DFT results

r2SCAN run on tungsten solute at the Σ5 (210)[001] coincidence-site-lattice symmetric tilt boundary in bcc molybdenum, substitutional at the most compressed Mo site, one solute per 0.89 nm² (remark: this method missed its lab check) finished: solute binding energy relative to a substitutional site in bulk Mo, negative if bound = 0.08 eV